Q: What does PBEsol on HSE06 geometries give for a defect pair of Ti on the Si site and Si on the C site in 4H-silicon carbide (4H polytype, charge +3, spin 1/2, on the quasi-cubic site of C and the quasi-cubic site of Si, about Cs symmetry, nucleus: Si with 4 C at 1.81 to 1.93 Å, 1 Ti at 2.29 Å and 3 Si at 2.41 to 2.45 Å, part of the defect, 2.29 Å from the atom with the most spin) (remark: the ground state is unsure)?
A: The net unpaired spin inside the atomic Voronoi polyhedron is 0.002 electrons.

Task: estimate the DD-PBE0 on HSE06 geometries result for Si on Hf's site next to Ti on Hf's site in HfO2 (Pca21) (charge -3, spin 3/2, about C1 symmetry, nucleus: Ti with 7 O at 2.19 to 2.40 Å, part of the defect and with the most spin) (remark: a state with opposed spins is lower; the ground state is unsure; the electron may be partly the host's own).
Answer: net unpaired spin inside the atomic Voronoi polyhedron 1.658 electrons